Compound, Space group, Functional, Net magnetic moment [μB per atom]
6H-perovskite Ba3CuRu2O9, "Cmcm, No. 63", r²SCAN, 0.0
CoPd2Te2, C2, PBEsol, 0.0
RbRaAs, "P63/mmc, No. 194", r²SCAN, 0.0
ZrRuO4, "I41md, No. 109", r²SCAN, 0.0
SiO2 (silicon(IV) oxide), "I4/m, No. 87", r²SCAN, 0.0
WMoO5, "P21/c, No. 14", r2SCAN+rVV10, 0.0
MgReO3, "R3c, No. 161", r²SCAN, 0.0
Zr3Ni4Bi4, I-42m, r²SCAN, 0.0
Cu2RuO4, "P-1, No. 2", r²SCAN, 0.0
SrMnN2, "I-42d, No. 122", r²SCAN, 0.8
BaSn2S2, "P-3m1, No. 164", r2SCAN+rVV10, 0.0
ZnHfRuO6, "P-31c, No. 163", r²SCAN, 0.2